{"compound": "orthorhombic MgZnO2", "space_group": "Pmc21", "system": "K substituting for Zn, chemically ordered alloy", "method": "DFT-r2SCAN", "r_min(K–O), charge state q = 0 [Å]": 2.37, "displacement of K from the lattice site in charge state 0 [Å]": 0.16}
{"compound": "SnF4 bulk", "space_group": "I4/mmm", "system": "etch reaction SnF4(s) + en(g) → SnF4(en)(g) (en = ethylenediamine)", "method": "ωB97M-V//r2SCAN+rVV10", "remark": "only r2SCAN+rVV10 has a lab check's verdict", "overall ΔE per removed atom [eV]": -0.40}
{"compound": "the Σ11 (332)[1-10] symmetric tilt grain boundary in bcc Mo", "system": "pulled along its normal at 0 K with the lateral lattice held, 38-site bicrystal 4.5 Å across at its narrowest with boundaries 13 Å apart, 450 eV cutoff, strain counted from the clean bicrystal's length", "method": "DFT-r2SCAN", "interatomic distance of the Mo-Mo pair the load elongates most, at the ideal strength point [Å]": 3.20, "radius of the largest void at peak stress, measured to the nearest nucleus [Å]": 2.4, "largest lateral slip between neighbouring atoms at the highest stress [Å]": 0.1}
{"compound": "cubic MgZn3Se4", "space_group": "P-43m", "system": "Pd substituting for Mg, chemically ordered alloy", "method": "DFT-HSE06", "highest stable charge state [e]": 1, "minimum stable charge state [e]": -1}
{"compound": "amorphous In-Ga-Zn oxide (In:Ga:Zn = 1:1:2)", "system": "Zn atom (with a share of the trapped electrons; neighbours O at 2.07, 2.12 and 2.15 Å; nearest metal Ga at 2.34 Å; 3.4 Å from the defect) at interstitial H (charge -1; as a hydroxyl; nearest metals Ga at 2.3 Å, Zn at 2.5 Å, Ga at 2.5 Å, Ga at 2.8 Å and Zn at 3.0 Å)", "method": "HSE06 ΔSCF on r2SCAN geometries", "remark": "not checked against measurements; a learned potential made the glass; metals trap two of the electrons, and in HSE06 such forms are almost never as stable as charge +1; includes a lasting rearrangement of the glass; without the cell's charged background, about 0.2 eV higher per unit of positive charge", "Zn 2p core-level binding energy shift relative to the Zn average in the defect-free film [eV]": 0.35}
{"compound": "glassy ZrSiO4", "system": "one H2O molecule, energetically preferred site in one glass model, centered 1.96 Å from the nearest atom of the unperturbed network, closest approach H–O at 1.60 Å, guest at rest", "method": "r2SCAN+rVV10", "remark": "a learned potential made the glass; bonds of the glass change; for the intact gas, which may also react with the glass", "7th largest harmonic wavenumber of the guest species with the host immobilized [cm⁻¹]": 420, "8th largest harmonic wavenumber of the guest species with the host immobilized [cm⁻¹]": 270, "9th largest harmonic wavenumber of the guest species with the host immobilized [cm⁻¹]": 260}
{"compound": "α-Al2O3", "space_group": "R-3c", "system": "Tc substituting for Al, net spin moment: 2 μB for charge +2, 3 μB for charge +1", "method": "DFT-HSE06", "remark": "such barriers missed their lab check, and real ones can be far lower", "classical activation energy for hole capture at charge +1, from the CC diagram [eV]": 0.00, "Marcus-theory energy barrier to hole capture, initial charge +1 [eV]": 0.00}
{"compound": "SiCl2N(C(CH3)(NCH(CH3)2))(CH(CH3)2) adsorbed on Ni/Si-terminated NiSi(010) (axes b < a < c)", "method": "rev-vdW-DF2", "Bader charge on the adsorbate (net) [e]": -1.37, "ΔWF on adsorption, 1.73 nm² per adsorbate [eV]": -0.51, "highest unscaled harmonic adsorbate frequency ω_max [cm⁻¹]": 3072}